a-Ga-Zn-O (cation ratio Ga:Zn = 1:2), Zn atom (bonded to 4 O at 1.91 to 2.26 Å), quenched, defect-free, sample ID 5 | r2SCAN (remark: such values missed their lab check; a learned potential made the glass) | ⁶⁷Zn C_Q 33.1 MHz | quadrupole asymmetry parameter η 0.47
a-In–Ga–Zn–O with cation ratio In:Ga:Zn = 3:1:1, Zn atom (bonded to 5 O; to 4 O without the defect; 2.56 Å from the defect) at interstitial H (charge -1; as a hydroxyl; nearest metals Zn at 2.6 Å, In at 2.9 Å, In at 2.9 Å, Ga at 3.0 Å and In at 3.1 Å) | r2SCAN (remark: such values missed their lab check; a learned potential made the glass; it may ionize in a larger cell; metals trap two of the electrons, and in HSE06 such forms are almost never as stable as charge +1) | ⁶⁷Zn C_Q -10.3 MHz | quadrupole asymmetry parameter η 0.30
bare GaAs(110), Cl atom (bonded to Cl) of intact adsorbed Cl2, coverage 0.74 per nm² | r2SCAN ΔSCF on r2SCAN+rVV10 geometries (remark: not checked against measurements; at best metastable, as a reacted form is lower; less sure, as electrons probably drifted into a level that the hole pulls down) | Cl 2p3/2 binding energy shift relative to Cl bonded to Cl in gas-phase Cl2 -6.38 eV | final-state contribution to the Cl 2p3/2 core-level shift relative to Cl bonded to Cl in gas-phase Cl2 -4.23 eV
zircon-type HfSiO4, niobium incorporated on the silicon sublattice | DD-RSH-CAM | nearest-neighbor Nb-O distance (charge state -4) 1.99 Å | distance of the Nb atom from the lattice site, charge -4 0.43 Å | nearest-neighbor Nb-O distance (charge state -5) 2.01 Å | distance of the Nb atom from the lattice site, charge -5 0.51 Å
Ru (P63/mmc, No. 194), Al on one Ru site paired with Cl displaced from the center of a second, vacant Ru site, 3.57 Å pair in a 96-site cell, parent sites 3.79 Å apart, 2 host atoms common to both first shells, Cl–Ru coordination number 3 | r2SCAN | change in relaxation volume upon pair formation -0.1 Å³ | largest shift in position of any host atom 0.09 Å | Bader charge on Al 1.99 e | nearest Al–Ru separation 2.65 Å | displacement of Al from the ideal lattice site 0.02 Å | Bader charge on Cl -0.47 e
gaseous IrCl2(OH), name: dichloro(hydroxo)iridium | binary-encounter-Bethe (BEB) theory on G0W0 levels//ωB97X-D3(BJ) (remark: not checked against measurements; a ground state's spin is unsure) | electron-impact TICS at 10 eV 0.203 Å² | electron-impact TICS at 12 eV 0.901 Å² | electron-impact TICS at 15 eV 2.74 Å² | electron-impact TICS at 20 eV 6.28 Å² | electron-impact TICS at 30 eV 10.9 Å² | electron-impact TICS at 50 eV 14.6 Å²
bimolecular surface step between Mo(acac)* and O* on Mo(111) that yields Mo* + CH3C(O)2CHC(CH3)O*, acac: acetylacetonate | harmonic transition-state theory on r2SCAN+rVV10//rev-vdW-DF2 (remark: the same calculation in rev-vdW-DF2 missed its lab check on barriers; the saddle is only one stage's, and another may be higher; DFT didn't follow the whole path) | log₁₀(k_1/s⁻¹), forward step, per site with θ = 1 for each adsorbed reactant, T = 200 °C -6.8 | log₁₀(k_1/s⁻¹), forward step, per site with θ = 1 for each adsorbed reactant, T = 300 °C -3.4 | log₁₀(k_1/s⁻¹), forward step, per site with θ = 1 for each adsorbed reactant, T = 400 °C -1.1 | log10(k_rev/s⁻¹) at 300 °C, per site at unit coverages 3.3
Zr adatom on free-standing 1T-phase PtSe2 monolayer with a single Pt monovacancy, as adsorbed, bottom-side approach | r2SCAN+rVV10 (remark: this method missed its lab check; the atom pulls one of the sheet's from its place) | h above the central plane of the sheet -1.41 Å
the reaction N2* → 2 N* on Al/Cu-terminated θ-CuAl2(101) | harmonic transition-state theory on optB88-vdW//rev-vdW-DF2 (remark: the same calculation in rev-vdW-DF2 missed its lab check on barriers; the surface itself rearranges) | log10(k_rev/s⁻¹) at 300 °C, per site at unit coverages -12.7
gas-phase reaction MoCp2 + SiF(OH)(OSiH3)2 → MoH(OSiF(OSiH3)2)Cp2, second reactant: a molecular model of a silanol beside a fluoride; surface modeled: silica | transition-state theory with Eckart tunneling on ωB97M-V//ωB97X-D3(BJ) (remark: not checked against measurements; needs a change of spin, so may be far slower; another path, which needs no crossing of spins, may set the rate) | decadic logarithm of the fraction of reactive collisions for the singlet pathway in the infinite-pressure limit at 100 °C -11.4 | decadic logarithm of the fraction of reactive collisions for the singlet pathway in the infinite-pressure limit at 200 °C -10.8 | decadic logarithm of the fraction of reactive collisions for the singlet pathway in the infinite-pressure limit at 300 °C -10.3 | decadic logarithm of the fraction of reactive collisions for the singlet pathway in the infinite-pressure limit at 400 °C -9.9
gaseous Cr(CO)3(CNMe), name: tricarbonyl(methyl isocyanide)chromium | ωB97M-V//ωB97X-D3(BJ) (remark: not checked against measurements; a ground state's spin is unsure) | ionization energy (adiabatic) 5.46 eV
a-In–Ga–Zn–O with cation ratio In:Ga:Zn = 1:2:1, O atom (bonded to 3 Ga; 3.23 Å from the defect) at an O vacancy (charge 0; the missing O was bonded to 2 Ga and 1 Zn; nearest metals Zn at 1.6 Å, Ga at 1.7 Å, Ga at 2.3 Å, Ga at 2.8 Å and Zn at 3.7 Å) | r2SCAN (remark: not checked against measurements; a learned potential made the glass; with the core hole its sign may differ) | O 1s binding energy shift in the initial-state approximation, relative to the O mean in the pristine film -0.12 eV | defect-induced initial-state shift in the O 1s binding energy of the same atom 0.02 eV
cubic Y2O3, complex of zirconium incorporated on the yttrium sublattice and germanium incorporated on the yttrium sublattice, charge +1, spin 1/2, on the Y site with 6 O at a mean 2.28 Å and the Y site with 6 O at a mean 2.28 Å, about C1 symmetry, nucleus: Zr with 6 O at 2.00 to 2.21 Å, part of the defect, 3.87 Å from the atom with the most spin | HSE06 (remark: this charge is never the stable one; the isotropic part lacks core polarization) | b(⁹¹Zr) (axial hf coupling, A∥ = a + 2b) 0.22 MHz
wurtzite ZnO, selenium incorporated on the oxygen sublattice, most stable configuration of each charge state | HSEsol (remark: not checked against measurements) | trace of the relaxation volume tensor for q = +1, E_F at the VBM 16.5 Å³ | relaxation volume of the defect with charge +1, electron chemical potential at the CBM 18.9 Å³ | dE_f/dε_∥ ((001) biaxial strain, tension positive, charge state +1, E_F = E_VBM) -218 meV/% | slope of defect formation energy vs. tensile strain, uniaxial stress along [100], charge +1, Fermi level at the valence band edge -60 meV/%
neighbouring Co_Mo + O_S defect pair in a free-standing 2H-MoS2 monolayer | dielectric-dependent range-separated hybrid r2SCAN (remark: a charge is only barely stable) | equilibrium charge state at midgap 0.00 e | highest stable charge state 1 e | lowest thermodynamically stable charge state -2 e
NiCl2(10-14) with one added NiCl2 unit, reaction NiBr2* → NiBr2(g) at the added Ni atom (originally bonded to 4 Cl), 1.44 nm² cell | rev-vdW-DF2//r2SCAN+rVV10 (remark: not checked against measurements; its electronic state is in doubt) | E_des(etch product) 1.08 eV